Simulation summary

Task: estimate the optB88-vdW//rev-vdW-DF2 result for BBr2* → BBr* + Br* on Mo(321) (remark: not checked against measurements).
Answer: reaction energy (each species adsorbed separately) -1.94 eV

Task: estimate the rev-vdW-DF2 result for the reaction CH2C(C)CH* → CH2C(C)C* + H* on Ru(10-15) (remark: not checked against measurements).
Answer: reaction energy (each species adsorbed separately) -0.11 eV